Calculated properties

When a Ni_Si center in c-Si (charge +1, spin 1/2, about C3v symmetry, nucleus: Ni with 4 Si at 2.28 to 2.29 Å, part of the defect and with the most spin) is calculated with DD-PBE0 on HSE06 geometries (remark: sensitive to the k-mesh), the net spin on the atom (in its Voronoi cell) is 0.273 electrons.

We ran DD-PBE0 on HSE06 geometries on a C_O center in polar orthorhombic HfO2 (space group Pca2_1) (charge +1, spin 1/2, on the O site with 4 Hf at a mean 2.18 Å, about C1 symmetry, nucleus: Hf with 6 O at 2.05 to 2.25 Å and 1 C at 2.36 Å, 2.36 Å from the atom with the most spin) (remark: the electron may be partly the host's own) and found that its net spin on the atom (in its Voronoi cell) is 0.054 electrons.

We ran HSE06 on a Fe_i center in 4H-SiC (4H polytype, charge +1, spin 3/2, about C3v symmetry, nucleus: Si with 4 C at 1.88 to 1.90 Å, 3.87 Å from the atom with the most spin, mean of 3 alike) and found that its net spin on the atom (in its Voronoi cell) is 0.010 electrons, its net s spin on the atom (in its PAW sphere) is 0.002 electrons, its net p spin on the atom (in its PAW sphere) is 0.003 electrons and its net d spin on the atom (in its PAW sphere) is 0.001 electrons.

When the V_N-H_i associate in beta-Si3N4 (charge -1, spin 1/2, on the N site with 3 Si at a mean 1.74 Å, about C1 symmetry, nucleus: Si with 3 N at 1.79 to 1.82 Å, 2.79 Å from the atom with the most spin) is calculated with PBEsol on HSE06 geometries (remark: this charge is never the stable one), the net spin on the atom (in its Voronoi cell) is 0.135 electrons.

When a F_i center in zinc-blende SiGe (space group F-43m) (an ordered alloy, charge 0, spin 1/2, about Cs symmetry, nucleus: Si with 4 Ge at 2.38 to 2.40 Å, 5.51 Å from the atom with the most spin) is calculated with PBEsol on HSE06 geometries (remark: this charge is never the stable one), the net spin on the atom (in its Voronoi cell) is 0.023 electrons.

We ran PBEsol on HSE06 geometries on a N_i center in alpha-quartz SiO2 (space group P3_221) (charge -2, spin 1/2, about C1 symmetry, nucleus: Si with 4 O at 1.68 to 1.76 Å and 1 N at 1.73 Å, 1.73 Å from the atom with the most spin) (remark: this charge is never the stable one) and found that its net spin on the atom (in its Voronoi cell) is 0.002 electrons.